| Formula | Functional | Remark | Result |
|---|---|---|---|
| gas-phase reaction [Sr(NEtMe)2]2 → 2 Sr(NEtMe)2 | PBE0-D3(BJ) | not checked against measurements | dissociation enthalpy at 298 K 237.1 kJ/mol; reaction entropy at 298 K and 1 bar 198 J/(mol K) |
| the gas-phase reaction [Mo(OEt)4]2 → 2 Mo(OEt)4 | ωB97M(2)//PBE0-D3(BJ) | not checked against measurements; a ground state's spin is unsure | dissociation enthalpy at 298 K 208.8 kJ/mol |
| the gas-phase reaction [GaMe2(OH)]2 → 2 GaMe2(OH) | PBE0-D3(BJ) | not checked against measurements | dissociation enthalpy at 298 K 171.5 kJ/mol; reaction entropy at 298 K and 1 bar 210 J/(mol K) |
| gas-phase reaction [AgEt]2 → 2 AgEt | CCSD(T)//PBE0-D3(BJ) | not checked against measurements | dissociation enthalpy at 298 K 73.2 kJ/mol |
| the gas-phase reaction [VEt4]2 → 2 VEt4 | ωB97M-V//PBE0-D3(BJ) | not checked against measurements; spin-contaminated; a ground state's spin is unsure; a species has a lower, rearranged form; the dimer is a loose pair | dissociation enthalpy at 298 K 15.2 kJ/mol; Gibbs energy of reaction at 298 K and 1 bar -37 kJ/mol; Gibbs energy of reaction at 500 K and 1 bar -76 kJ/mol; Gibbs energy of reaction at 700 K and 1 bar -115 kJ/mol |
| gas-phase reaction [ZrBr4]2 → 2 ZrBr4 | ωB97M(2)//PBE0-D3(BJ) | not checked against measurements | dissociation enthalpy at 298 K 37.8 kJ/mol |
| gas-phase reaction Hf2Br8 → 2 HfBr4 | RPBE//PBE0-D3(BJ) | not checked against measurements | dissociation enthalpy at 298 K -38.8 kJ/mol |
| gas-phase reaction [Sc(OiPr)3]2 → 2 Sc(OiPr)3 | PBE0-D3(BJ) | not checked against measurements | dissociation enthalpy at 298 K 280.3 kJ/mol; reaction entropy at 298 K and 1 bar 261 J/(mol K) |
| gas-phase reaction [ZnFCl]2 → 2 ZnFCl | ωB97M(2)//PBE0-D3(BJ) | not checked against measurements | dissociation enthalpy at 298 K 132.1 kJ/mol |
| the gas-phase reaction [TaBr5]2 → 2 TaBr5 | ωB97M-V//PBE0-D3(BJ) | not checked against measurements | dissociation enthalpy at 298 K 60.8 kJ/mol; Gibbs energy of reaction at 298 K and 1 bar 2 kJ/mol; Gibbs energy of reaction at 500 K and 1 bar -41 kJ/mol; Gibbs energy of reaction at 700 K and 1 bar -84 kJ/mol |
| gas-phase reaction Cu2Cl2 → 2 CuCl | optB88-vdW//PBE0-D3(BJ) | not checked against measurements | dissociation enthalpy at 298 K 190.8 kJ/mol |
| gas-phase reaction [Lu(OMe)3]2 → 2 Lu(OMe)3 | ωB97M-V//PBE0-D3(BJ) | not checked against measurements | dissociation enthalpy at 298 K 280.5 kJ/mol; Gibbs energy of reaction at 298 K and 1 bar 212 kJ/mol; Gibbs energy of reaction at 500 K and 1 bar 162 kJ/mol; Gibbs energy of reaction at 700 K and 1 bar 113 kJ/mol |
| gas-phase reaction [AgCl]2 → 2 AgCl | CCSD(T)//PBE0-D3(BJ) | not checked against measurements | dissociation enthalpy at 298 K 178.5 kJ/mol |
| gas-phase reaction [B(nPr)3]2 → 2 B(nPr)3 | ωB97M(2)//PBE0-D3(BJ) | not checked against measurements; the dimer is a loose pair | dissociation enthalpy at 298 K 33.3 kJ/mol |
| gas-phase reaction [Ca(NMe2)2]2 → 2 Ca(NMe2)2 | PBE0-D3(BJ) | not checked against measurements | dissociation enthalpy at 298 K 265.6 kJ/mol; reaction entropy at 298 K and 1 bar 188 J/(mol K) |
| gas-phase reaction [AlMe2(OiPr)]2 → 2 AlMe2(OiPr) | ωB97M-V//PBE0-D3(BJ) | not checked against measurements | dissociation enthalpy at 298 K 254.4 kJ/mol; Gibbs energy of reaction at 298 K and 1 bar 187 kJ/mol; Gibbs energy of reaction at 500 K and 1 bar 143 kJ/mol; Gibbs energy of reaction at 700 K and 1 bar 101 kJ/mol |